Simulation summary

formula & case & method & remark & result \\
\hline
surface reaction Al(acac)Cl(ads) → Al(acac)(ads) + Cl(ads) on CoAl(110) (Al/Co-terminated) & acac: acetylacetonate & harmonic transition-state theory on r2SCAN+rVV10//rev-vdW-DF2 & the same calculation in rev-vdW-DF2 missed its lab check on barriers; the slab's lower magnetic state isn't used & log10 of the backward rate constant in s⁻¹ (300 °C, per site at unit coverages) 9.8 \\
surface step (CH3)3CNH2* + O* → (CH3)3CNH* + OH* on the (110) face of molybdenum & - & harmonic transition-state theory on rev-vdW-DF2 & this method missed its lab check on barriers & log10 of the backward rate constant in s⁻¹ (300 °C, per site at unit coverages) 7.5 \\
H atom transfer from adsorbed CHCHCHCH to the Si-terminated C54-TiSi2(111) surface, leaving CHCHCHC* & - & harmonic transition-state theory on rev-vdW-DF2 & this method missed its lab check on barriers; the surface itself rearranges & log10 of the backward rate constant in s⁻¹ (300 °C, per site at unit coverages) 6.3 \\
the reaction Ta(CH3)Cl4* → TaCl4* + CH3* on Al-terminated Al3Ta(110) & - & harmonic transition-state theory on RPBE//rev-vdW-DF2 & the program warned about an electronic state & log10 of the backward rate constant in s⁻¹ (300 °C, per site at unit coverages) -2.7 \\
surface step Al(C2H5)3Cl* + RuCl3* → Al(C2H5)2Cl* + Ru(C2H5)Cl3* on the aluminum-terminated (100) face of RuAl & - & harmonic transition-state theory on RPBE//rev-vdW-DF2 & close to its periodic image, so may depend on the cell's size; the barrier may be far too high, as the path may not begin at the reactant's lowest pose; only an estimate, as no saddle converged & log10 of the backward rate constant in s⁻¹ (300 °C, per site at unit coverages) -6.9 \\
the reaction AlH2(Me-amd)* → AlH2* + Me-amd* on Cu(111) & Me-amd: N,N'-dimethylacetamidinate & harmonic transition-state theory on r2SCAN+rVV10//rev-vdW-DF2 & the same calculation in rev-vdW-DF2 missed its lab check on barriers; DFT didn't follow the whole path; a reactant or product has no intact minimum & log10 of the backward rate constant in s⁻¹ (300 °C, per site at unit coverages) 11.7 \\
loss of one I ligand (Al(Me-amd)I2* → Al(Me-amd)I* + I*) on the Al/Sc-terminated Al3Sc(111) slab & Me-amd: N,N'-dimethylacetamidinate & harmonic transition-state theory on r2SCAN+rVV10//rev-vdW-DF2 & the same calculation in rev-vdW-DF2 missed its lab check on barriers & log10 of the backward rate constant in s⁻¹ (300 °C, per site at unit coverages) 8.1; log10 of the reaction probability per collision from the gas (300 °C) 0.0 \\
fragmentation of an adsorbed star-shaped C4 cluster into adsorbed CCC and a carbon adatom on silicon-terminated CoSi2(111) & star-C4: three bare carbon atoms around a fourth & harmonic transition-state theory on RPBE//rev-vdW-DF2 & the surface itself rearranges; a lower minimum than the products' lies just after the saddle & log10 of the backward rate constant in s⁻¹ (300 °C, per site at unit coverages) 4.6 \\
the reaction Al(CH3)2Cl* → Al(CH3)2* + Cl* on Al-terminated γ-TiAl(110) & - & harmonic transition-state theory on RPBE//rev-vdW-DF2 & a lower minimum than the products' lies just after the saddle & log10 of the backward rate constant in s⁻¹ (300 °C, per site at unit coverages) 12.4 \\
fragmentation of surface-bound MoO(HCl)(NH)Cl3 into surface-bound MoO(NH)Cl3 and HCl on the (001) face of beta-Mo2N terminated by molybdenum and nitrogen & - & harmonic transition-state theory on r2SCAN+rVV10//rev-vdW-DF2 & the same calculation in rev-vdW-DF2 missed its lab check on barriers; no saddle, as the path falls straight to the products & log10 of the backward rate constant in s⁻¹ (300 °C, per site at unit coverages) -0.7 \\
surface reaction SiH2F_ads → SiHF_ads + H_ads on single-crystal W(110) & - & harmonic transition-state theory on optB88-vdW//rev-vdW-DF2 & the same calculation in rev-vdW-DF2 missed its lab check on barriers & log10 of the backward rate constant in s⁻¹ (300 °C, per site at unit coverages) 9.3 \\
reaction RhCp(CO)2* + H* → Rh(CO)2* + CpH* on Rh(211) & - & harmonic transition-state theory on rev-vdW-DF2 & this method missed its lab check on barriers; the saddle is only one stage's, and another may be higher; DFT didn't follow the whole path & log10 of the backward rate constant in s⁻¹ (300 °C, per site at unit coverages) 7.9 \\